First-principles data

Task: estimate the PBE+D3(BJ) result for a sheet of BiSbSe2Te (space group R3m) (1 layer).
Answer: cleavage energy 0.45 J m⁻²

Q: What does r2SCAN+D3(BJ) give for a two-dimensional crystal of TiPtSe2Te2 (space group #8) (2 layers)?
A: The cleavage energy is 0.43 J m⁻².

Task: estimate the r2SCAN+D3(BJ) result for a two-dimensional crystal of In4TeSe2S (space group #8) (2 layers).
Answer: cleavage energy 0.24 J m⁻²

Task: estimate the DFT-LDA result for a two-dimensional crystal of ZrSSe (space group #156) (3 layers).
Answer: cleavage energy 0.23 J m⁻²

Q: What does CHGNet 0.3.0+D3(BJ) (machine-learned potential) give for a two-dimensional crystal of cadmium diiodide (space group #166) (3 layers)?
A: The cleavage energy is 0.23 J m⁻².

Q: What does PBE+D3(BJ) give for a sheet of SnSSe (space group P21/m) (2 layers)?
A: The cleavage energy is 0.35 J m⁻².

Q: What does r2SCAN+D3(BJ) give for a two-dimensional crystal of HfSSe (space group #10) (2 layers)?
A: The cleavage energy is 0.34 J m⁻².

Q: What does PBE+D3 give for a two-dimensional crystal of Sb4SSe2Te3 (space group #8) (1 layer)?
A: The cleavage energy is 0.36 J m⁻².

Q: What does DFT-LDA give for a sheet of Bi2Te2Se (space group R-3m) (1 layer)?
A: The cleavage energy is 0.36 J m⁻².

Task: estimate the PBE+D3(BJ) result for a two-dimensional crystal of ReSTe (space group #160) (4 layers).
Answer: cleavage energy 0.71 J m⁻²

Q: What does MACE-MPA-0+D3(BJ) (machine-learned potential) give for a two-dimensional crystal of WMoSSe3 (space group #8) (2 layers)?
A: The cleavage energy is 0.50 J m⁻².

Task: estimate the PBE+D3(BJ) result for a two-dimensional crystal of NbSSe (space group #160) (4 layers).
Answer: cleavage energy 0.60 J m⁻²

Q: What does PBE+D3(BJ) give for a two-dimensional crystal of Cd2SbPS6 (space group #8) (1 layer)?
A: The cleavage energy is 0.32 J m⁻².

Q: What does r2SCAN+rVV10 give for a two-dimensional crystal of silicon(IV) sulfide (space group #14) (2 layers)?
A: The cleavage energy is 0.23 J m⁻².

Task: estimate the DFT-LDA result for a two-dimensional crystal of Ge4SSeTe2 (space group #11) (1 layer).
Answer: cleavage energy 0.52 J m⁻²

Task: estimate the MACE-MPA-0+D3(BJ) (machine-learned potential) result for a two-dimensional crystal of InGaSe2 (space group #8) (2 layers).
Answer: cleavage energy 0.29 J m⁻²